Computed values

Q: What does optB88-vdW give for an Ir dopant on a Ru site (Ir(Ru)) in Sc₄RuPd₃ (P4/mmm, tetragonal) (site fraction 1/4) (remark: doubtful: it includes the strain energy of another functional's geometry)?
A: The substitution energy is -0.9 eV.